Within GGA-PBEsol, Mg5ZnSe3Te3 [#156] is found to have a volume of 28.8 Å³ per atom.

Co2Pt2Ni3 [#65] was studied in EAM (force field), where its lowest optical phonon at the zone centre (negative if imaginary) equals -40.20 cm⁻¹.